Computed values

CaCr2(PO4)2 in P-1, no. 2 was studied in r2SCAN+U, where its stiffness coefficient c11 equals 127 GPa, its stiffness coefficient c12 equals 61.2 GPa, its stiffness coefficient c13 equals 39.0 GPa, its stiffness coefficient c22 equals 147 GPa, its stiffness coefficient c23 equals 68.8 GPa and its stiffness coefficient c33 equals 148 GPa.
GaMoF6 in R-3, no. 148 was studied in r2SCAN+U, where its effective density of states at the valence band edge at 300 K equals 1.9e+21 cm⁻³, its VB1–VB2 splitting in the spin channel of the VBM equals 0.00 eV and its absolute energy difference between the majority- and minority-spin VBMs equals 2.98 eV.
Within HSE, AgPd2Te3 in P-3m1, no. 164 is found to have a calculated E_g^SOC of 0.00 eV.
Within r²SCAN, MgV2Rh3Sb3 in Cc, no. 9 is found to have a mean atomic volume of 18.6 Å³ per atom.
Within r2SCAN+rVV10, AgSc2InTe4 in Cmcm is found to have a number of 5p electrons per indium atom in filled states of 1.2, a number of 5s electrons per tellurium atom in filled states of 1.8, an occupied Te 5s band center relative to the Fermi level of -11.84 eV, a number of 5p electrons per tellurium atom in filled states of 4.6 and an occupied Te 5p band center relative to the Fermi level of -3.33 eV.
InCrTeO6 in P-31c, no. 163 was studied in r2SCAN+U, where its electric field gradient V_zz at In equals -1.10 ×10²¹ V/m², its asymmetry parameter of the electric field gradient at In equals 0.01, its magnitude of the In quadrupole coupling constant equals 20.5 MHz, its highest ν_NQR(In) equals 3.42 MHz, its electric field gradient V_zz at Cr equals 0.78 ×10²¹ V/m² and its asymmetry parameter of the electric field gradient at Cr equals 0.03.
Within HSE, VOF2 (vanadium oxydifluoride) in P21/c, no. 14 is found to have a calculated direct gap E_g^dir of 3.69 eV.
ScCrPoO6 in P-31c was studied in r2SCAN shifted to the HSE06 gap, where its zero-frequency electronic refractive index equals 2.72, its electronic dielectric constant equals 7.42, its refractive index n (λ = 589 nm) equals 3.88, its birefringence in the long-wavelength limit equals 0.742, its optical birefringence at 589 nm equals 2.463 and its optical absorption edge at 1 μm⁻¹ (direct transitions only) equals 1.70 eV.
RbCu(SeO4)2 in C2/m, no. 12 was studied in r²SCAN, where its magnitude of the Cu quadrupole coupling constant equals 77.5 MHz, its highest ν_NQR(Cu) equals 38.8 MHz, its electric field gradient V_zz at Se equals -10.3 ×10²¹ V/m² and its asymmetry parameter of the electric field gradient at Se equals 0.58.
Within r²SCAN, CaNb10O18 in Pc, no. 7 is found to have a nearest-neighbour bond length d(Nb–O) of 1.93 Å and a nearest-neighbour bond length d(Ca–O) of 2.45 Å.
Within r²SCAN, HfZrV4 in F222, no. 22 is found to have a largest spin magnetic moment in an atom-centered sphere of 1.17 μB and an energy of the most stable non-altermagnetic spin configuration with respect to the most stable altermagnetic one of -1.7 meV per magnetic atom.
NpSnCl6 in R-3, no. 148 was studied in r2SCAN+rVV10, where its magnetization M equals 0.38 μB per atom.
Mo2Ni5Pt2 in C2/m, no. 12 was studied in r²SCAN, where its plasma energy equals 2.85 eV, its RMS Fermi velocity equals 1.98 ×10⁵ m/s, its product of electrical resistivity ρ and carrier mean free path λ equals 13.3 ×10⁻¹⁶ Ω m², its ħω_p,min equals 2.20 eV, its highest plasma frequency ω_p in any direction equals 3.40 eV and its resistivity–mean free path product along the best axis equals 9.53 ×10⁻¹⁶ Ω m².
Within r²SCAN, EuMoO4F in P21/c is found to have an electric field gradient V_zz at Mo of 5.15 ×10²¹ V/m², an asymmetry parameter of the electric field gradient at Mo of 0.74, a magnitude of the Mo quadrupole coupling constant of 2.74 MHz, a highest ν_NQR(Mo) of 0.757 MHz, an electric field gradient V_zz at F of 2.18 ×10²¹ V/m² and an asymmetry parameter of the electric field gradient at F of 0.94.
Ba3O2 in I41md, no. 109 was studied in r2SCAN+rVV10, where its average Bader charge of O equals -1.47 e.
Within r²SCAN, Ra2PuSnO6 in Fm-3m, no. 225 is found to have a m_e* of 3.40 m0.